formula	space group	system	theory	remark	result
Rh(CH3CH(CH2)CH3)(CO)2 adsorbed on the Al/Rh-terminated RhAl(110) surface	-	-	rev-vdW-DF2	-	shortest bond from adsorbate Rh to surface Al 2.39 Å; shortest bond from adsorbate Rh to surface Rh 2.80 Å; shortest bond from adsorbate C to surface Rh 2.10 Å; longest Rh-C bond length within the adsorbate 2.18 Å; longest C-C bond length within the adsorbate 1.53 Å; C-O bond length within the adsorbate 1.18 Å
pair of bare Pt(111) and, as its reference, amorphous HfO2 with 6.7 OH/nm²	-	initial uptake of tetrakis(dimethylamido)hafnium after the inhibitor acetylacetone (enol) (100 Pa; a layer with a one-molecule gap in each cell wherever it stays), precursor at 10 Pa	transition-state theory on rev-vdW-DF2//r2SCAN+rVV10 (no better than guessing on published processes)	this method missed its lab check on sticking probabilities; first steps on ideal surfaces, not a film's selectivity; one patch of a glass that a learned potential made; the limits are for a further step that takes 1 s or no time; this approach missed its lab check on selectivity; uptake on HfO2 is rough; uptake on Pt(111) may be too high	lower limit of log10 of the uptake rate on Pt(111) over that on HfO2 (150 °C) 8.9; lower limit of log10 of the uptake rate on Pt(111) over that on HfO2 (250 °C) 7.3; upper limit of log10 of the uptake rate on Pt(111) over that on HfO2 (150 °C) 18.4; upper limit of log10 of the uptake rate on Pt(111) over that on HfO2 (250 °C) 15.0
dissociative electron attachment to gas-phase MoCl3Br yielding Br⁻ and MoCl3	-	-	ωB97M-V//ωB97X-D3(BJ)	not checked against measurements	thermochemical threshold energy at 0 K -0.62 eV
porous OSG (SiCOH) with CH3/Si = 2/3 (Si27C18O45H54 cell)	-	reaction Si-O + HBr → Si-Br + H-O of one molecule with one Si-O bond, lowest found in a search over such bonds	r2SCAN on r2SCAN+rVV10 geometries	barely checked against measurements; the glass is a bond-switching model; probably about 0.2 eV too low, to judge by coupled cluster on molecules	transition-state energy (relative to the free gas and the empty glass) 0.96 eV
zinc blende GeSi	-	Bi_Ge, ordered model, charge +1, no free-carrier scattering, 1e20 defects/cm³	r2SCAN + T-matrix and Boltzmann transport	this method missed its lab check on dopants that give free carriers; the real, disordered material conducts heat much less well	lattice thermal conductivity at 200 K 56.5 W/(m K); lattice thermal conductivity at 400 K 35.0 W/(m K); lattice thermal conductivity at 600 K 26.7 W/(m K)
zinc-blende BP	F-43m	O on P's site, neutral, 1 unpaired electron, 1e20 defects/cm³	HSE06 (partly with r2SCAN force constants) + T-matrix and Boltzmann transport	the same calculation in r2SCAN missed its lab check; leaves out scattering by the defect's spin or reorientation; from a small supercell, whose images affect the defect strongly	mean phonon-defect scattering rate from the mass change alone (1.5 THz) 0.0077 ns⁻¹; mean phonon-defect scattering rate from the mass change alone (2 THz) 0.024 ns⁻¹; mean phonon-defect scattering rate from the mass change alone (3 THz) 0.13 ns⁻¹; mean phonon-defect scattering rate from the mass change alone (4 THz) 0.41 ns⁻¹; mean phonon-defect scattering rate from the mass change alone (6 THz) 2.5 ns⁻¹; mean phonon-defect scattering rate from the mass change alone (8 THz) 12 ns⁻¹
hydroxylated α-Al2O3(0001), with 5.1 terminal OH and 5.1 bridging OH per nm²	-	reaction O-H* + HfCl4 → O-HfCl3* + HCl (first ligand exchange), 1.37 nm² cell	rev-vdW-DF2//r2SCAN+rVV10	r2SCAN+rVV10 missed its lab check on barriers; a higher saddle may lie on the way	transition-state energy (relative to the separated reactants) -0.38 eV; reverse barrier (from the adsorbed products) 0.17 eV
Me-amd overlayer on the mixed Co/Si-terminated (100) face of CoSi	-	1.56 nm² cell, Me-amd: N,N'-dimethylacetamidinate	rev-vdW-DF2	not checked against measurements; at best metastable in rev-vdW-DF2; a forced packing, past saturation	mean formation energy per adsorbate (4.5 per nm², against CH4(g), NH3(g) and H2(g)) 3.72 eV
dissociative electron attachment to gas-phase CH2Br yielding H⁻ and CHBr	-	-	B2GP-PLYP-D3(BJ)//ωB97X-D3(BJ)	not checked against measurements; a ground state's spin is unsure	thermochemical threshold energy at 0 K 3.90 eV
reactant complex of the gas-phase oxygen transfer Ir(EtCp) + N2O → IrO(EtCp) + N2	-	triplet	PBE0-D3(BJ)//ωB97X-D3(BJ)	not checked against measurements; strong spin-orbit coupling is left out	enthalpy at 298 K relative to the separated reactants -142.9 kJ/mol
O interstitial near the amorphous Al2O3/amorphous InGaZnO4 interface	-	0.8 Å into the amorphous InGaZnO4 from interface 1, bonded to 1 O at charge +2, bonded to 1 Al + 1 Ga + 1 Zn at charge -2	TASK	one site in one model; a metastable level in HSE06; the glass itself may hold the carrier; the same calculation in HSE06 missed its lab check	transition level above valence band of amorphous InGaZnO4 (+1/0) 0.90 eV
gaseous Ta(iBu)Cl4	-	-	PBE0-D3(BJ)	-	dipole moment 1.90 D; HOMO energy -8.40 eV; theoretical HOMO-LUMO gap 5.25 eV; zero-point energy 332.3 kJ/mol; standard entropy at 298 K 501 J/(mol K); harmonic wavenumber of the strongest infrared band 360 cm-1
gaseous GeMe3(OAc)	-	name: (acetato)trimethylgermane	ωB97M-V without VV10//ωB97X-D3(BJ)	-	dipole moment 1.89 D
BaTiO3(001) thin-film capacitor (polar tetragonal P4mm phase) with Ir-terminated IrAl(001) electrodes at zero bias (short circuit)	-	16 cation planes thick, ending in TiO2 below and BaO above, CsCl-type IrAl strained to fit the film, abrupt single-domain model, polarized toward the top interface	r2SCAN+rVV10	not checked against measurements; the electrode is strained by up to 6.2%	out-of-plane polarization in the film's middle as a share of the bulk's 110 %
C	Fd-3m	B on C's site next to interstitial H, in its lowest form at each charge	HSE06	the pair may not be bound	transition level above valence band (0/-1) 4.32 eV; pressure coefficient of the transition level's height above the valence band (0/-1) 15 meV/GPa; pressure coefficient of the transition level's depth below the conduction band (0/-1) -10 meV/GPa
m-HfO2	-	N_i-H_i, net spin 0 μB at charge +2 and 1 μB at charge +1, in a metastable form at charge +1	HISS	one charge is never the lowest (negative U); such values missed their lab check	vertical photoionization energy (electron release from charge +1) 2.05 eV